Computed values

quartz (SiO2) (space group P3221), Al-C pair (Al_Si–C_O), charge +3, atom: Al with 4 O at 1.67 to 1.94 Å and 1 Si at 2.63 Å, part of the defect by DFT (r2SCAN) -> Bader charge of Al (ground state) 2.49 e
Ta4N3 (space group I4/mmm), Al-on-Ta substitution (Al_Ta), an ordered alloy, the lowest of the inequivalent sites by DFT (r2SCAN) -> Bader charge of Al 2.28 e, magnetic moment of Al 0.0 μB, relaxation volume -3.2 Å³, shortest Al-N distance 2.04 Å
OH-terminated amorphous Al2O3 (7.2 OH nm⁻²), surface Al atom (bonded to 5 O, and to O of the adsorbate; 2.0 Å below the adsorbate-free surface's top heavy atom) beside intact adsorbed MeCHO, coverage 0.90 per nm² by r2SCAN on r2SCAN+rVV10 geometries (remark: one small patch, and a learned potential made the glass; the surface is metastable, as it has a lower form; at best metastable, as a reacted form is lower) -> Bader charge of Al (ground state) 2.52 e, Bader charge of Al (with the core hole, counting its charge) 2.97 e
rhombohedral perovskite LaAlO3, H interstitial defect (H_i), charge -1, atom: Al with 6 O at 1.90 to 1.91 Å, 4.7 Å from the defect by DFT (r2SCAN) -> Bader charge of Al (ground state) 2.52 e, change in the Bader charge of Al (from the perfect crystal) 0.00 e